Calculated properties

At the DFT (PBEsol) level, monoclinic PbSi4C3Ge2 (Cm, no. 8) shows a volume of 15.2 Å³ per atom.
At the DFT (PBEsol) level, LiTiPdGa (F-43m) shows a volume of 13.9 Å³ per atom.